Simulation summary

## baddeleyite (zirconia), Zr vacancy, q = -4, w/o free-carrier scattering, directional avg.
PBEsol (partly with r2SCAN force constants) + T-matrix and Boltzmann transport results
remark: the same calculation in r2SCAN missed its lab check on dopants that give free carriers; the defect's scattering is probably a little low; the change in the bonds probably reaches beyond the atoms calculated; the host's anharmonic force constants fit less well than usual; a lower structure may have been missed; this charge state may not be the stable one
lattice thermal conductivity (LTC) with 1 × 10^17 defects/cm^3 at T = 300 K: 10.7 W/(m·K)
κ_lat(300 K) at a defect concentration of 1×10¹⁸ cm⁻³: 10.6 W/(m·K)
κph (T = 300 K, n_def = 1 × 10¹⁹ cm⁻³): 10.0 W/(m·K)
κL at 300 K with 1 × 10²⁰ defects/cm³: 7.01 W/(m·K)
phonon heat conductivity for 1 × 10²¹ defects per cubic centimeter at 300 K: 3.12 W/(m·K)

## the sublimation 1/2 In2(C2H7N2)2(Me)4(s) → InC4H13N2(g) (C2H7N2 has SMILES CN(C)[NH-]), molecular crystal, space group P-1, 1 formula unit per primitive cell, hypothetical packing copied from the Ga analogue
r2SCAN+rVV10//rev-vdW-DF2 results
remark: the same calculation in rev-vdW-DF2 missed its lab check on differences between like compounds; the real compound may be bridged, and far less volatile
sublimation energy excluding zero-point and thermal contributions: 161.5 kJ/mol
molar sublimation enthalpy Δ_subH_m(298 K): 153.7 kJ/mol

## BH3 on Si(100)-(2×1) with each dimer atom capped by a single Cl, molecular adsorption, coverage 0.85 nm⁻²
rev-vdW-DF2//r2SCAN+rVV10 results
remark: not checked against measurements; at best metastable, as a reacted form is lower in r2SCAN+rVV10
adsorption energy referenced to half a gas-phase B2H6 molecule: 0.71 eV

## uncovered, distorted (100) face of TaN in its cubic phase, C atom (in C3H5O2; bonded to 2 H and 2 C) of reacted EtCOOH (split into C3H5O2 (on Ta) and H (on Ta)), θ = 0.65 nm⁻²
RPBE ΔSCF on r2SCAN+rVV10 geometries results
remark: not checked against measurements; the thin slab distorts; the surface is metastable, as it has a lower form; the slab is probably too thin, so it may be 0.4 eV off; other products may be lower; the hole is probably overscreened in this small cell
core-level C 1s binding-energy shift (relative to C bonded to 2 H and 2 C in gaseous EtCOOH, after adding the adsorbate-free surface's work function): -1.84 eV